compound; symmetry; functional; result
Li2CrSi4O10; P-1; r2SCAN+U+rVV10; "largest atomic moment 2.98 μB; magnetisation 0.00 T; lead of parallel spins over the best other order -1 meV per magnetic atom"
Co3 O5 Zr1; P2₁/c; r2SCAN+U; computed band gap 2.6 eV
Ba1 O5 Zn4; Pmn2₁; DFT-r2SCAN; energy of formation -1.9 eV/atom
Te3 Y1 Zr2; P6̄m2; r2SCAN+rVV10; "magnetisation 0.00 T; size of the spin polarisation at Fermi level 0.00 %; lead of parallel spins over the best other order -10 meV per magnetic atom"